First-principles data

Task: estimate the HSE06-D3(BJ)//r2SCAN+rVV10 with a CCSD(T) cluster correction result for the etch step (*Si)2SnF2 + HF(g) → (*Si)SnF3 + *SiH (HF breaking the Sn-Si back bond; once the site has reacted with 1 F2; Sn in place of the reacting Si atom) on Si(100)-(2×1), with one F on each dimer atom (1.18 nm² cell) (remark: r2SCAN+rVV10 missed its lab check on barriers).
Answer: forward barrier from the adsorbed state 1.88 eV, transition-state energy relative to the separated reactants 1.55 eV and reverse activation energy 1.55 eV

Q: What does HSE06-D3(BJ)//r2SCAN+rVV10 give for the reaction O-H* + WF6 → O-WF5* + HF on a-SiO2 with a surface OH coverage of 4.1 per nm² (supercell area of 1.45 nm²) (remark: r2SCAN+rVV10 missed its lab check on barriers; one patch of a glass that a learned potential made; the slab has a lower form)?
A: The activation energy Ea referenced to the adsorbed state is 0.72 eV and the transition-state energy relative to the separated reactants is 0.09 eV.